crystal & space group & system & functional & volume [Å³ per atom] \\
\hline
W3V & Fm-3m & - & HSE06 & 15.1 \\
rhombohedral K$_{2}$PbGeBr$_{6}$ & R3, No. 146 & under an applied pressure of 1.5 GPa & LDA & 30.8 \\